Q: What does HSE06 give for PtAu₃ (C2/m, #12) ((001) in-plane biaxial strain of +2.4%)?
A: The ⟨vF⟩ is 10.02 10⁵ m/s, the energy relative to the unstrained structure is 5.552 meV per atom and the mean in-plane stress σ∥ (positive = tensile) is 2.240 GPa.

Task: estimate the HSE06 result for ZrIr2Ga (P4/mmm) (remark: doubtful).
Answer: ⟨vF⟩ 7.459 10⁵ m/s